Calculated properties

r²SCAN predicts that Rb₂PbO₂ (P1̄) has an optical dielectric constant calculated with r2SCAN of 3.56. r²SCAN predicts that RbNaPbO₃ (C2/c) has an optical dielectric constant calculated with r2SCAN of 3.57. r²SCAN predicts that LuSnSbO₆ (P312) has an optical dielectric constant calculated with r2SCAN of 3.78. r²SCAN gives CsAgP₂O₆ (P2₁/c) an optical dielectric constant calculated with r2SCAN of 2.55. r²SCAN gives Al₂Te₂Se (Imm2) an optical dielectric constant calculated with r2SCAN of 6.25. r²SCAN predicts that Ca₂BN₂Cl (Pnma) has an optical dielectric constant calculated with r2SCAN of 3.50. r²SCAN predicts that Ga₈O₅(BO₄)(BO₃)₃ (Cm) has an optical dielectric constant calculated with r2SCAN of 3.00. r²SCAN predicts that Ra₃Si₄P₆ (P2₁/m) has an optical dielectric constant calculated with r2SCAN of 8.40. r²SCAN predicts that thortveitite-type Sc2Ge2O7 (C2/m) has an optical dielectric constant calculated with r2SCAN of 3.59. r²SCAN predicts that CsYBeTe3 (Cmcm) has an optical dielectric constant calculated with r2SCAN of 5.77. r²SCAN gives BaAs₂ (Pc) an optical dielectric constant calculated with r2SCAN of 12.04. r²SCAN gives As₂S₅ (Fdd2) an optical dielectric constant calculated with r2SCAN of 5.39. r²SCAN predicts that ordered AgGaTe₁.₅S₀.₅ (C2) has an optical dielectric constant calculated with r2SCAN of 9.03. r²SCAN predicts that Pd2SeI2 (I41/amd) has an optical dielectric constant calculated with r2SCAN of 7.88. r²SCAN predicts that ordered Cd₀.₅Zn₀.₅SiAs₂ (I4̄) has an optical dielectric constant calculated with r2SCAN of 11.29. r²SCAN gives ilmenite-type MgSnO₃ (R3̄) an optical dielectric constant calculated with r2SCAN of 3.57. r²SCAN predicts that NbBO₄ (I4₁/amd) has an optical dielectric constant calculated with r2SCAN of 5.47. r²SCAN predicts that Sr3Ge4P6 (P21/m) has an optical dielectric constant calculated with r2SCAN of 9.31. r²SCAN gives ScGaO₃ (Pm3̄m) an optical dielectric constant calculated with r2SCAN of 6.30. r²SCAN predicts that SrZn2P2 (P-3m1) has an optical dielectric constant calculated with r2SCAN of 9.51. r²SCAN gives Ca₃SbP (Pm3̄m) an optical dielectric constant calculated with r2SCAN of 9.94. r²SCAN predicts that CdAlSbTe (R3m) has an optical dielectric constant calculated with r2SCAN of 9.03. r²SCAN predicts that RbZnScTe₃ (Cmcm) has an optical dielectric constant calculated with r2SCAN of 7.14. r²SCAN predicts that Bi₃SbS₆ (P2₁/m) has an optical dielectric constant calculated with r2SCAN of 11.48.